Calculated properties

rev-vdW-DF2 predicts that the reaction SiH2I2* → SiH2I* + I* on Si-terminated tetragonal MoSi2(112) precovered with 3.6 (Cp) per nm² (periodic surface cell of 1.65 square nanometres) (remark: the layer rearranges into a higher form than its reference, and a lower one may exist; the search may have missed a lower arrangement of the layer) has a d(I–Si) at the transition state for the bond being cleaved of 2.68 Å, a magnitude of the TS imaginary frequency with the slab atoms held fixed of 184 cm-1, a net adsorbate charge at the transition state from Bader analysis of -0.03 e and a ΔE_ZPE‡ for the forward reaction of -0.03 eV.